BiSr₈Sb₂AsBr₄ [Pm, #6]; hybrid DFT (HSE06); excess enthalpy over a mechanical mixture of P21/m Sr₄SbAsBr₂ and P21/m Sr₄BiSbBr₂: 3.594 meV atom⁻¹